| Crystal | Theory | Remark | Result |
|---|---|---|---|
| the gas-phase addition RuOF4 + H2S → Ru(OH)(SH)F4 | transition-state theory with Eckart tunneling on ωB97M-V//ωB97X-D3(BJ) | not checked against measurements; spin-contaminated; needs a change of spin, so may be far slower; another path, which needs no crossing of spins, may set the rate; a far lower saddle may exist; may be far slower at low pressure | common logarithm of the limiting high-pressure second-order rate constant in cm³/(molecule·s) at 100 °C via the triplet pathway -25.1; common logarithm of the limiting high-pressure second-order rate constant in cm³/(molecule·s) at 200 °C via the triplet pathway -22.6; common logarithm of the limiting high-pressure second-order rate constant in cm³/(molecule·s) at 300 °C via the triplet pathway -20.9; common logarithm of the limiting high-pressure second-order rate constant in cm³/(molecule·s) at 400 °C via the triplet pathway -19.5 |
| gas-phase ligand-exchange reaction VOCl₃ + SiH(CH₃)₃ → VH(O)Cl₂ + SiCl(CH₃)₃ | transition-state theory with Eckart tunneling on ωB97M-V//ωB97X-D3(BJ) | not checked against measurements | log₁₀[k_∞(100 °C)/(cm³ molec⁻¹ s⁻¹)] -25.0; log₁₀[k_∞(200 °C)/(cm³ molec⁻¹ s⁻¹)] -22.9; log₁₀[k_∞(300 °C)/(cm³ molec⁻¹ s⁻¹)] -21.5; log₁₀[k_∞(400 °C)/(cm³ molec⁻¹ s⁻¹)] -20.4 |
| gas-phase abstraction SiH(N(CH3)2)3 + NH2 → SiH(N(CH2)(CH3))(N(CH3)2)2 + NH3 | transition-state theory with Eckart tunneling on PW6B95-D3(BJ)//ωB97X-D3(BJ) | - | log₁₀[k_∞(100 °C)/(cm³ molec⁻¹ s⁻¹)] -13.2; log₁₀[k_∞(200 °C)/(cm³ molec⁻¹ s⁻¹)] -13.2; log₁₀[k_∞(300 °C)/(cm³ molec⁻¹ s⁻¹)] -13.1; log₁₀[k_∞(400 °C)/(cm³ molec⁻¹ s⁻¹)] -13.1 |